First-principles data

crystal; space group; case; method; remark; result
Co3MgCa4S8; Fmm2; -; PET-OMat-S (machine-learned potential); -; mean atomic volume 19.3 Å3/atom
PbGe2Br6; R-3m; neutral V_{Br} (site 1 of 3), 36 atoms per supercell, pure elements as reference; HSE06; doubtful: it includes the strain energy of another functional's geometry; E_f 2.38 eV